Calculated properties

* uncovered W(100) substrate, one impact of a neutral 8 eV He atom, target at 0 K, bombarded at normal incidence, line of incidence 0.70 Å from W in the surface plane and 1.57 Å from W 1.5 Å beneath it, depth zero at the highest host atom, negative on the vacuum side: r2SCAN molecular dynamics (remark: one trajectory, not a mean) kinetic energy of the substrate at t = 0.7 fs 0.00 eV, kinetic energy of the substrate at t = 4 fs 0.00 eV, kinetic energy of the substrate at t = 7.3 fs 0.00 eV, kinetic energy of the substrate at t = 10.7 fs 0.00 eV, kinetic energy of the substrate at t = 13.8 fs 0.07 eV, kinetic energy of the substrate at t = 15.9 fs 0.24 eV
* uncovered Pt(111) substrate, one impact of a neutral 6.8 eV Xe atom, incident angle 45° (0° = normal), undeflected path 1.71 Å from one Pt and 0.47 Å from a second, both in the top layer, sample at 0 K, depths referenced to the topmost host atom, negative outward: r2SCAN molecular dynamics (remark: one trajectory, not a mean) kinetic energy of the substrate at t = 1.3 fs 0.00 eV, kinetic energy of the substrate at t = 24 fs 0.00 eV, kinetic energy of the substrate at t = 44.4 fs 0.00 eV, kinetic energy of the substrate at t = 64.9 fs 0.00 eV, kinetic energy of the substrate at t = 85.6 fs 0.01 eV, kinetic energy of the substrate at t = 107.8 fs 0.18 eV
* Si(100)-(2×1) with Br-saturated dimers (1 Br on each dimer Si), one impact of a neutral 15 eV Ar atom, incident along the normal, on a line that passes 0.93 Å from Br 2.1 Å above the top and 0.70 Å from Si at the top, slab at 0 K, depths below the host's highest atom, negative above it: r2SCAN molecular dynamics (remark: one trajectory, not a mean) kinetic energy of the substrate at t = 51 fs 7.63 eV, kinetic energy of the substrate at t = 63.3 fs 7.51 eV, kinetic energy of the substrate at t = 76 fs 6.77 eV, kinetic energy of the substrate at t = 90.4 fs 6.61 eV, kinetic energy of the substrate at t = 123.4 fs 6.01 eV, kinetic energy of the substrate at t = 138.4 fs 4.76 eV
* fluorinated monoclinic HfO2(-111), with 18.3 F per nm², one impact of a neutral 25 eV Ar atom, incident along the normal, aimed at a point 0.1 Å from the highest Hf atom, on a line that passes 0.54 Å from F 1.8 Å above the top and 0.10 Å from Hf at the top, slab at 0 K, depths below the host's highest atom, negative above it: r2SCAN molecular dynamics (remark: one trajectory, not a mean) kinetic energy of the substrate at t = 43.4 fs 12.46 eV, kinetic energy of the substrate at t = 61.1 fs 9.64 eV, kinetic energy of the substrate at t = 99.3 fs 8.90 eV, kinetic energy of the substrate at t = 117.3 fs 8.67 eV, kinetic energy of the substrate at t = 132.3 fs 8.10 eV, kinetic energy of the substrate at t = 162.3 fs 7.57 eV